Simulation summary

We ran r2SCAN, Reuss's bound at 300 K on PdHf8Ge4Te8 (space group R-3m) and found that its Reuss bulk modulus KR at 300 K (r2SCAN) is 53.5 GPa.

We ran r2SCAN, Reuss's bound at 300 K on Ta4BeSi3As4 (space group P-42m) and found that its Reuss bulk modulus KR at 300 K (r2SCAN) is 161.7 GPa.

We ran r2SCAN, Reuss's bound at 300 K on CaY2Al6 (space group I41/amd) and found that its Reuss bulk modulus KR at 300 K (r2SCAN) is 73.2 GPa.

We ran r2SCAN+rVV10, Reuss's bound at 300 K on Cs2SnSe2S (space group C2/m) and found that its Reuss bulk modulus KR at 300 K (r2SCAN) is 14.1 GPa.

When CsYSc4Zr2N8 (space group R-3m) is calculated with r2SCAN, Reuss's bound at 300 K, the Reuss bulk modulus KR at 300 K (r2SCAN) is 158.0 GPa.